Calculated properties

compound	system	method	remark	result
solution-phase Si–Cl scission by NH₃ (halogen-etched silicon model cluster Si(SiH₃)₃–Cl, water as solvent)	associative attack at 1 molar etchant, with 3 more water molecules included explicitly	LC-ωPBE-D3(BJ)/SMD//B3LYP-D4	this method missed its lab check; rough, as its top isn't a saddle	free energy of activation ΔG_act (25 °C, max. rise from reactants or any prior minimum) 40.3 kJ mol⁻¹; log10 of the per-bond transition state theory rate in s⁻¹ at 25 °C in 1 M etchant 5.7
the aqueous oxidation of the Si-H bond of SiF3-H by ClO⁻	3 further explicit waters, etchant at 1 mol/L, an alternative to the lowest path found, multistep oxidation	DLPNO-CCSD(T)/CBS//B3LYP-D4 plus ωB97M-V/SMD solvation	this method missed its lab check; rough, as a constrained structure stands in for a saddle; only the oxidant's O transfer was searched, and its Cl transfer may be much faster	free energy of activation ΔG_act (25 °C, max. rise from reactants or any prior minimum) 52.1 kJ mol⁻¹
the aqueous cleavage of the Si-N bond of Si(NHSiH3)2(NH2)-NHSiH3 (a cluster model of silicon nitride) by H3PO4 with H3O⁺	3 further explicit waters, etchant at 1 mol/L, its parts already together, an alternative to the lowest path found, associative path	PBE0-D3(BJ)/SMD//B3LYP-D4	this method missed its lab check; rough, as a constrained structure stands in for a saddle; ωB97M-V's Si-N barriers are far below those from measured etch rates	free energy of activation ΔG_act (25 °C, max. rise from reactants or any prior minimum) 49.7 kJ mol⁻¹
the aqueous cleavage of the Zr-O bond of Zr(OH)3-OZr(OH)3 (a cluster model of ZrO2) by acid hydrolysis with H3O⁺	1 further explicit water, etchant at 1 mol/L, hydrolysis	PBE0-D3(BJ)/SMD//B3LYP-D4	this method missed its lab check; a structure keeps a stray imaginary mode; the metal has fewer neighbors than in many solids, so may react far more easily than its film; the metal may hold too few waters; with so few waters the barrier may be far off; ωB97M-V's barriers on metals are below measured ones; forms with a further bridge, which can be much lower, were left out	free energy of activation ΔG_act (25 °C, max. rise from reactants or any prior minimum) 47.7 kJ mol⁻¹; log10 of the per-bond transition state theory rate in s⁻¹ at 25 °C in 1 M etchant 4.4
Si nitride Si-N bond cleavage by HF₂⁻ (Si(OH)₃-NH₂ cluster, aqueous phase)	associative attack at 1 molar etchant, with 6 more water molecules included explicitly	LC-ωPBE-D3(BJ)/SMD//B3LYP-D4	this method missed its lab check; ωB97M-V's Si-N barriers are far below those from measured etch rates	free energy of activation ΔG_act (25 °C, max. rise from reactants or any prior minimum) 26.6 kJ mol⁻¹; log10 of the per-bond transition state theory rate in s⁻¹ at 25 °C in 1 M etchant 8.1
Si etch reaction in which HF₂⁻(aq) accompanied by NH₄⁺(aq) cleaves the Si-Si bond of the model cluster SiH(OH)₂-SiH₃	with 3 extra water molecules treated explicitly, 1 mol L⁻¹ preassembled etchant, via an associative pathway	PBE0-D3(BJ)/SMD//B3LYP-D4	this method missed its lab check	free energy of activation ΔG_act (25 °C, max. rise from reactants or any prior minimum) 59.9 kJ mol⁻¹; decadic logarithm of the Eyring–Polanyi rate per bond in s⁻¹ at 25 °C with the pre-formed etchant complex at 1 mol dm⁻³ 2.3
F⁻ attack on a SiF₃-NHCH₃ cluster representing SiCN with Si–N bond rupture in aqueous medium	associative alternative to the lowest reaction path identified, at 1 M etchant with 3 more explicit waters	DLPNO-CCSD(T)/CBS//B3LYP-D4 plus ωB97M-V/SMD solvation	this method missed its lab check; ωB97M-V's Si-N barriers are far below those from measured etch rates	free energy of activation ΔG_act (25 °C, max. rise from reactants or any prior minimum) 41.6 kJ mol⁻¹
SiGe etching by aqueous HF₂⁻ plus NH₄⁺ (cluster Ge(SiH₃)₃-SiH₃, Ge-Si bond broken)	extra explicit H2O: 3, etchant: 1 mol/L, preassociated, pathway: direct, no adduct	LC-ωPBE-D3(BJ)/SMD//B3LYP-D4	this method missed its lab check; ωB97M-V's barriers for Ge and SiGe are far above those from measured etch rates	free energy of activation ΔG_act (25 °C, max. rise from reactants or any prior minimum) 196.4 kJ mol⁻¹; decadic logarithm of the Eyring–Polanyi rate per bond in s⁻¹ at 25 °C with the pre-formed etchant complex at 1 mol dm⁻³ -21.6
hydrolytic cleavage of the silicon–germanium bond of the SiGe model compound SiH(GeH₃)₂-GeH₃ facilitated by aqueous NH₃	adduct-free direct pathway, 1 M etchant, 3 added explicit waters	r2SCAN-D4/SMD//B3LYP-D4	this method missed its lab check; ωB97M-V's barriers for Ge and SiGe are far above those from measured etch rates	free energy of activation ΔG_act (25 °C, max. rise from reactants or any prior minimum) 74.7 kJ mol⁻¹; log10 of the per-bond transition state theory rate in s⁻¹ at 25 °C in 1 M etchant -0.3
oxidation of the Ge-Ge bond in the SiGe cluster model GeH(GeH₃)(SiH₃)-GeH₃ by aqueous H₂O₂	one-step oxidation pathway at c_etchant = 1 M, model with 3 additional explicit H₂O	r2SCAN-D4/SMD//B3LYP-D4	this method missed its lab check; another saddle is lower in this method; ωB97M-V's barriers for Ge and SiGe are far above those from measured etch rates	free energy of activation ΔG_act (25 °C, max. rise from reactants or any prior minimum) 137.0 kJ mol⁻¹; log10 of the per-bond transition state theory rate in s⁻¹ at 25 °C in 1 M etchant -11.2
the aqueous cleavage of the Si-Si bond of SiF3-SiH2SiH3 (a cluster model of silicon) by HF2⁻	3 further explicit waters, etchant at 1 mol/L, an alternative to the lowest path found, associative path	ωB97M-V/SMD//B3LYP-D4	this method missed its lab check; rough, as a constrained structure stands in for a saddle	free energy of activation ΔG_act (25 °C, max. rise from reactants or any prior minimum) 53.5 kJ mol⁻¹
cleavage of the Sc–N bond by aqueous OH⁻ in the ScF₂(H₂O)-NHSc(OH)₂(H₂O) cluster model of ScN	3 extra explicit H2O, [etchant] = 1 M, hydrolysis pathway	ωB97M-V/SMD//B3LYP-D4	this method missed its lab check; the metal has fewer neighbors than in many solids, so may react far more easily than its film; the metal may hold too few waters; ωB97M-V's barriers on metals are below measured ones; forms with a further bridge, which can be much lower, were left out	free energy of activation ΔG_act (25 °C, max. rise from reactants or any prior minimum) 45.1 kJ mol⁻¹; log10 of the per-bond transition state theory rate in s⁻¹ at 25 °C in 1 M etchant 4.9
acid hydrolysis of the Ti–O bond in the TiO₂ cluster model Ti(OH)₃-OTi(OH)₃ by aqueous H₃O⁺	6 extra explicit H2O, [etchant] = 1 M, hydrolysis pathway	ωB97M-V/SMD//B3LYP-D4	this method missed its lab check; the metal has fewer neighbors than in many solids, so may react far more easily than its film; the metal may hold too few waters; ωB97M-V's barriers on metals are below measured ones; forms with a further bridge, which can be much lower, were left out	free energy of activation ΔG_act (25 °C, max. rise from reactants or any prior minimum) 52.3 kJ mol⁻¹; log10 of the per-bond transition state theory rate in s⁻¹ at 25 °C in 1 M etchant 3.6
Ti–N bond cleavage in TiF₃-NHTi(OH)₃ (a cluster model of an oxidized titanium nitride surface) by HCl in aqueous solution	via initial addition of the incoming ligand to the metal, 1 M etchant as a preformed complex, 3 added explicit waters	r2SCAN-D4/SMD//B3LYP-D4	this method missed its lab check; the metal has fewer neighbors than in many solids, so may react far more easily than its film; the metal may hold too few waters; ωB97M-V's barriers on metals are below measured ones; forms with a further bridge, which can be much lower, were left out	free energy of activation ΔG_act (25 °C, max. rise from reactants or any prior minimum) 36.1 kJ mol⁻¹; decadic logarithm of the Eyring–Polanyi rate per bond in s⁻¹ at 25 °C with the pre-formed etchant complex at 1 mol dm⁻³ 6.5
hydrolysis of the Ge–O bond in the GeO₂ cluster model Ge(OH)₃-OGe(OH)₃ by H2O in aqueous solution	associative path, 1 extra explicit water, pure water	ωB97M-V/C-PCM//B3LYP-D4	this method missed its lab check	free energy of activation ΔG_act (25 °C, max. rise from reactants or any prior minimum) 69.8 kJ mol⁻¹; per-bond log10 TST rate (rate in s⁻¹) in water alone at T = 25 °C 0.6
the aqueous cleavage of the Al-N bond of Al(OH)2(H2O)-NHAl(OH)2(H2O) (a cluster model of AlN) by H2SO4	3 further explicit waters, etchant at 1 mol/L, its parts already together, a path on which the metal first binds the new group	r2SCAN-D4/SMD//B3LYP-D4	this method missed its lab check; the metal has fewer neighbors than in many solids, so may react far more easily than its film; the metal may hold too few waters; ωB97M-V's barriers on metals are below measured ones; forms with a further bridge, which can be much lower, were left out	free energy of activation ΔG_act (25 °C, max. rise from reactants or any prior minimum) 64.8 kJ mol⁻¹; decadic logarithm of the Eyring–Polanyi rate per bond in s⁻¹ at 25 °C with the pre-formed etchant complex at 1 mol dm⁻³ 1.4
aqueous cleavage of the Ti-N bond of Ti(NH2)3-NHTi(NH2)3 (a cluster model of a nitrogen-rich nitride of Ti) by water	hydrolysis pathway, in pure water, 3 extra water molecules treated explicitly	r2SCAN-D4/SMD//B3LYP-D4	this method missed its lab check; the metal has fewer neighbors than in many solids, so may react far more easily than its film; the metal may hold too few waters; ωB97M-V's barriers on metals are below measured ones; forms with a further bridge, which can be much lower, were left out	free energy of activation ΔG_act (25 °C, max. rise from reactants or any prior minimum) 22.0 kJ mol⁻¹; per-bond log10 TST rate (rate in s⁻¹) in water alone at T = 25 °C 8.9
hydrolysis of the Sn–O bond in the SnO₂ cluster model Sn(OH)₃-OSn(OH)₃ by H2O in aqueous solution	hydrolysis pathway, in pure water, 3 extra water molecules treated explicitly	ωB97M-V/SMD//B3LYP-D4	this method missed its lab check; the metal has fewer neighbors than in many solids, so may react far more easily than its film; the metal may hold too few waters; ωB97M-V's barriers on metals are below measured ones; forms with a further bridge, which can be much lower, were left out	free energy of activation ΔG_act (25 °C, max. rise from reactants or any prior minimum) 47.2 kJ mol⁻¹; per-bond log10 TST rate (rate in s⁻¹) in water alone at T = 25 °C 4.5
the aqueous cleavage of the Si-N bond of Si(NH2)2(OH)-NHSiH3 (a cluster model of silicon nitride) by H3PO4	6 further explicit waters, etchant at 1 mol/L, an alternative to the lowest path found, associative path	LC-ωPBE-D3(BJ)/SMD//B3LYP-D4	this method missed its lab check; rough, as a constrained structure stands in for a saddle; ωB97M-V's Si-N barriers are far below those from measured etch rates	free energy of activation ΔG_act (25 °C, max. rise from reactants or any prior minimum) 61.9 kJ mol⁻¹
aqueous-phase rupture of the Sn–N linkage in SnF₃-NHSn(OH)₃, a molecular model of surface-oxidised tin nitride, by water alone	hydrolysis pathway, in pure water, 3 extra water molecules treated explicitly	ωB97M-V/C-PCM//B3LYP-D4	this method missed its lab check; the metal has fewer neighbors than in many solids, so may react far more easily than its film; the metal may hold too few waters; ωB97M-V's barriers on metals are below measured ones; forms with a further bridge, which can be much lower, were left out	free energy of activation ΔG_act (25 °C, max. rise from reactants or any prior minimum) 86.4 kJ mol⁻¹; per-bond log10 TST rate (rate in s⁻¹) in water alone at T = 25 °C -2.3
aqueous cleavage of the Si-Si bond of SiH₂-Si on an edge of a ten-atom silicon cage capped with H, as on a (100) face (a cluster model of silicon), by OH⁻ with N(CH₃)₄⁺	with 3 extra water molecules treated explicitly, 1 mol L⁻¹ preassembled etchant, via an associative pathway	LC-ωPBE-D3(BJ)/SMD//B3LYP-D4	this method missed its lab check	free energy of activation ΔG_act (25 °C, max. rise from reactants or any prior minimum) 56.7 kJ mol⁻¹; decadic logarithm of the Eyring–Polanyi rate per bond in s⁻¹ at 25 °C with the pre-formed etchant complex at 1 mol dm⁻³ 2.9
SiGe etching by aqueous OH⁻ plus N(CH₃)₄⁺ (cluster Si(GeH₃)₃-GeH₃, Si-Ge bond broken)	with 3 extra water molecules treated explicitly, 1 mol L⁻¹ preassembled etchant, via an associative pathway	PBE0-D3(BJ)/SMD//B3LYP-D4	this method missed its lab check; ωB97M-V's barriers for Ge and SiGe are far above those from measured etch rates	free energy of activation ΔG_act (25 °C, max. rise from reactants or any prior minimum) 57.1 kJ mol⁻¹; decadic logarithm of the Eyring–Polanyi rate per bond in s⁻¹ at 25 °C with the pre-formed etchant complex at 1 mol dm⁻³ 2.8
cleavage of the Si–Ge bond by aqueous HF₂⁻ in the Si(OH)₃-Ge(GeH₃)₃ cluster model of SiGe	associative attack at 1 molar etchant, with 3 more water molecules included explicitly	r2SCAN-D4/SMD//B3LYP-D4	this method missed its lab check; ωB97M-V's barriers for Ge and SiGe are far above those from measured etch rates	free energy of activation ΔG_act (25 °C, max. rise from reactants or any prior minimum) 55.2 kJ mol⁻¹; log10 of the per-bond transition state theory rate in s⁻¹ at 25 °C in 1 M etchant 3.1
the aqueous cleavage of the Si-Si bond of SiH(OH)2-SiH3 (a cluster model of silicon) by acid hydrolysis with H3O⁺	3 further explicit waters, etchant at 1 mol/L, direct path with no adduct	r2SCAN-D4/SMD//B3LYP-D4	this method missed its lab check; probably too high, as the hydronium must stay beside the bond	free energy of activation ΔG_act (25 °C, max. rise from reactants or any prior minimum) 135.7 kJ mol⁻¹; log10 of the per-bond transition state theory rate in s⁻¹ at 25 °C in 1 M etchant -11.0
the aqueous cleavage of the In-N bond of In(OH)2(H2O)-NHIn(OH)2(H2O) (a cluster model of InN) by F⁻	3 further explicit waters, etchant at 1 mol/L, a path on which the metal first binds the new group	PBE0-D3(BJ)/SMD//B3LYP-D4	this method missed its lab check; the metal has fewer neighbors than in many solids, so may react far more easily than its film; the metal may hold too few waters; ωB97M-V's barriers on metals are below measured ones; forms with a further bridge, which can be much lower, were left out	free energy of activation ΔG_act (25 °C, max. rise from reactants or any prior minimum) 67.2 kJ mol⁻¹
aqueous oxidation of the Si-Si bond of Si(OH)3-SiH2PH2 (a cluster model of phosphorus-doped silicon) by HO2⁻	multistep oxidation in 1 M etchant with 3 extra explicit solvent waters	ωB97M-V/SMD//B3LYP-D4	this method missed its lab check	free energy of activation ΔG_act (25 °C, max. rise from reactants or any prior minimum) 43.6 kJ mol⁻¹; log10 of the per-bond transition state theory rate in s⁻¹ at 25 °C in 1 M etchant 5.2; per-bond log_10(k_TST/L mol⁻¹ s⁻¹) at 25 °C in the dilute limit 8.1
aqueous oxidation of the Si-As bond of SiF3-AsH2 (a cluster model of arsenic-doped silicon) by HO2⁻	with 3 more explicit water molecules and 1 mol dm⁻³ etchant, oxidation in more than one step, not the most favourable route found	ωB97M-V/SMD//B3LYP-D4	this method missed its lab check; rough, as a constrained structure stands in for a saddle	free energy of activation ΔG_act (25 °C, max. rise from reactants or any prior minimum) 65.4 kJ mol⁻¹
Si–N bond cleavage in the silicon nitride cluster model Si(NHSiH₃)(NH₂)₂-NHSiH₃ by two HF molecules in aqueous solution	with 3 extra water molecules treated explicitly, 1 mol L⁻¹ preassembled etchant, via an associative pathway	LC-ωPBE-D3(BJ)/SMD//B3LYP-D4	this method missed its lab check; probably overstates the barrier, as another protonated group would leave first; ωB97M-V's Si-N barriers are far below those from measured etch rates	free energy of activation ΔG_act (25 °C, max. rise from reactants or any prior minimum) 51.0 kJ mol⁻¹; decadic logarithm of the Eyring–Polanyi rate per bond in s⁻¹ at 25 °C with the pre-formed etchant complex at 1 mol dm⁻³ 3.9
wet-etch reaction in which liquid water breaks the Si-Si bond of silicon modeled as a Si(OH)₃-SiH(SiH₃)₂ cluster	pure water, 3 explicit water molecules added, associative alternative to the lowest pathway identified	ωB97M-V/SMD//B3LYP-D4	this method missed its lab check	free energy of activation ΔG_act (25 °C, max. rise from reactants or any prior minimum) 92.4 kJ mol⁻¹
HF-mediated Ge–O bond scission in the GeO₂ model cluster Ge(OH)₃-OGe(OH)₃ in water	associative attack at 1 molar etchant, with 6 more water molecules included explicitly	ωB97M-V/SMD//B3LYP-D4	this method missed its lab check	free energy of activation ΔG_act (25 °C, max. rise from reactants or any prior minimum) 19.9 kJ mol⁻¹; log10 of the per-bond transition state theory rate in s⁻¹ at 25 °C in 1 M etchant 9.3; per-bond log_10(k_TST/L mol⁻¹ s⁻¹) at 25 °C in the dilute limit 9.3
the aqueous cleavage of the In-O bond of In(OH)2(H2O)-OIn(OH)2(H2O) (a cluster model of In2O3) by NH2OH (by its O)	3 further explicit waters, etchant at 1 mol/L, a path on which the metal first binds the new group	r2SCAN-D4/SMD//B3LYP-D4	this method missed its lab check; the metal has fewer neighbors than in many solids, so may react far more easily than its film; the metal may hold too few waters; ωB97M-V's barriers on metals are below measured ones; forms with a further bridge, which can be much lower, were left out	free energy of activation ΔG_act (25 °C, max. rise from reactants or any prior minimum) 47.3 kJ mol⁻¹
aqueous cleavage of the Ge-Ge bond of Ge(OH)-Ge at a corner of a ten-atom cage cut from germanium and capped with H, as on a (111) face (a cluster model of germanium) by HF	associative attack at 1 molar etchant, with 3 more water molecules included explicitly	PBE0-D3(BJ)/SMD//B3LYP-D4	this method missed its lab check; rough, as its top isn't a saddle; ωB97M-V's barriers for Ge and SiGe are far above those from measured etch rates	free energy of activation ΔG_act (25 °C, max. rise from reactants or any prior minimum) 136.0 kJ mol⁻¹; log10 of the per-bond transition state theory rate in s⁻¹ at 25 °C in 1 M etchant -11.0